When the reaction O-H* + AlMe2(OiPr) → O-AlMe2* + iPrOH (AlMe2(OiPr) = isopropoxodimethylaluminium) at a full inhibitor layer of acetic acid (bound by AcOH + OH* → C2H3O2* + H2O; 3.4 per nm²) on a-SiO2 with an OH site density of 4.1 sites/nm² (10 Pa gas pressure, 1.45 nm² cell) is calculated with transition-state theory on HSE06-D3(BJ)//r2SCAN+rVV10 (remark: not checked against measurements; one patch of a glass that a learned potential made; the slab has a lower form; with estimated vibrations), the log10 of the net rate per site in s⁻¹, ignoring competing reactions (150 °C) is 0.8, the log10 of the net rate per site in s⁻¹, ignoring competing reactions (250 °C) is 0.2 and the log10 of the net rate per site in s⁻¹, ignoring competing reactions (350 °C) is -0.4.
When a Cl atom (bonded to Si) of intact adsorbed SiCl4 on NiSi(010) (clean surface, Pnma indexing, b = shortest axis) (adsorbate coverage of 0.89 per nm²) is calculated with PBEsol ΔSCF on r2SCAN+rVV10 geometries (remark: not checked against measurements; the thin slab distorts; the surface is metastable, as it has a lower form; at best metastable, as a reacted form is lower; a charge-transfer final state, so the main line may lie higher), the core-level Cl 2p3/2 binding-energy shift (relative to Cl bonded to Si in gaseous SiCl4, after adding the adsorbate-free surface's work function) is -2.47 eV.
We ran RPBE on rescaled rev-vdW-DF2 geometries on substitutional Ge at a site 0.7 Å below the Ru(10-10) surface (Ge moves off-site on relaxation) (remark: the same calculation in rev-vdW-DF2 missed its lab check on pure metals) and found that its substitution energy (Ge taken from solid Ge, Ru returned to solid Ru) is -1.19 eV and its segregation energy (from the like site 4.6 Å deep, negative if this site is favored) is -1.49 eV.
We ran r2SCAN meta-GGA on an In atom (with a share of the trapped electrons; neighbours O at 2.16, 2.18, 2.43 and 2.59 Å; nearest metal Ga at 2.75 Å; 1.73 Å from the defect) at an O vacancy holding one H (charge -1; as H on metal; the missing O was bonded to 1 In, 1 Ga and 1 Zn; nearest metals Ga at 1.4 Å, In at 1.7 Å, Zn at 2.2 Å, Zn at 3.3 Å and In at 3.5 Å) in amorphous-phase InGaZnO4 (remark: not checked against measurements; a learned potential made the glass; metals trap two of the electrons, and in HSE06 such forms are almost never as stable as charge +1; without the cell's charged background, about 0.2 eV higher per unit of positive charge; with the core hole its sign may differ) and found that its initial-state In 1s binding-energy shift (relative to its element's mean in the defect-free film) is 0.41 eV and its initial-state In 1s binding-energy shift (relative to the same atom without the defect) is 0.26 eV.
When the reaction cyclo[CH(SiH3)CHCHCHCH]* → (Cp)* + SiH3* on Si-terminated NiSi2(111) is calculated with harmonic transition-state theory on RPBE//rev-vdW-DF2, the log10 of the forward rate constant in s⁻¹ (200 °C) is -0.2, the log10 of the forward rate constant in s⁻¹ (300 °C) is 2.2, the log10 of the forward rate constant in s⁻¹ (400 °C) is 3.9, the log10 of the backward rate constant in s⁻¹ (300 °C, per site at unit coverages) is -2.0 and the log10 of the reaction probability per collision from the gas (300 °C) is -14.8.
We ran RPBE//r2SCAN+rVV10 on the reaction Ge2H6(g) → GeH3* + GeH3* (dissociative adsorption; the two halves go to facing atoms of two dimer rows) at whichever two nearby dimer atoms give the lowest path (bare Si and bare Si) on clean Si(001)-2×1 (2.36 nm² cell) (remark: not checked against measurements; a state with two lone dangling bonds may have a lower, spin-polarized form) and found that its reaction energy (from the separated reactants to the product) is -1.23 eV.
When EtI adsorbed on Mo(110), with half a layer of O in threefold hollows (2×1) (associative (non-dissociative) adsorption at 0.89 nm⁻²) is calculated with r2SCAN+rVV10 (remark: not checked against measurements), the adsorption energy (negative if bound) is -0.99 eV.
When interstitial Ti (Ti_i) in 3C-SiC (F-43m) (in the lowest-energy configuration along its migration path) is calculated with r2SCAN meta-GGA (remark: not checked against measurements), the isotropic principal value of the elastic dipole (positive if it expands the crystal) (charge +4, Fermi level at the valence band top) is 24.4 eV.